First-principles data

1. La2Co4SiGeN2 (Amm2): HSE06 (remark: doubtful) atomic volume 14.9 Å³ per atom
2. MnFe2Ni3(101) surface (P4/mmm), 9.5 Å film: PBEsol work function Φ 4.42 eV
3. PtCu6Zn (P4/mmm), neutral Vac_Cu (site 1 of 2), 32-atom cell: LDA electronic density of states near the Fermi level (within about 0.4 eV) 0.284 states/eV per atom
4. LaGa2Al4(100) surface (Cmmm), 4.2 Å film: LDA (remark: doubtful) electronic density of states near the Fermi level (within about 0.2 eV) 0.436 states/eV per atom
5. RuS (P4/nmm), atomically thin sheet, 4 layers: vdW-DF2 work function Φ 5.07 eV
6. Ba4N2HBr(11-20) surface (R-3m), 10.0 Å film: PET-OMAD-S (machine-learned potential) surface formation energy 0.47 J m-2
7. WSnS2Te2 (Cm): rVV10 (remark: without LO-TO splitting) highest optical phonon frequency at Γ 327 cm⁻¹
8. B-Ta2O5 (C2/c), Se substituting for Ta, 1 in 12: HSE06 ΔE_sub 10.10 eV
9. La2IrPt3Si4 (P-4m2), neutral La_Pt (4-fold site), 40-atom cell, from the pure elements: r²SCAN-L (remark: doubtful: it includes the strain energy of another functional's geometry) E_f 3.44 eV
10. NbPtGe (P-6m2): MS-PBEl (remark: doubtful: it includes the strain energy of another functional's geometry) enthalpy of formation -0.58 eV atom⁻¹
11. RuPd2O6 (P-31m): rVV10 atomic volume 11.8 Å³ per atom
12. CdTe(001) surface (Pnma), 11.5 Å film: MGGAC calculated minimum direct band gap 2.345 eV [measured: bulk CdTe (F-43m): band gap = 1.45 eV (bulk)]